Simulation summary

compound  case  theory  remark  binding energy Eb of the aluminum 2p3/2 level with respect to the vacuum level of the surface without adsorbates (calibrated to one measured line) [eV]
clean α-Al2O3(0001)  surface Al atom (bonded to 3 O, and to O of the adsorbate; 0.3 Å above the adsorbate-free surface's top heavy atom; one of 2 alike) beside intact adsorbed CoCp(CO)2, 0.73 nm⁻² coverage  r2SCAN ΔSCF on r2SCAN+rVV10 geometries  its lab check passed, but had no case like this; its calibration, in a metal, may not carry over  78.74